First-principles data

| Crystal | System | Theory | Remark | Binding energy of occupied level 8 (counted from the highest, with levels of like energy grouped) [eV] |
|---|---|---|---|---|
| gaseous InOI | name: iodooxoindium | G0W0@ωB97X-D3(BJ)//ωB97X-D3(BJ) | not checked against measurements | 27.8 |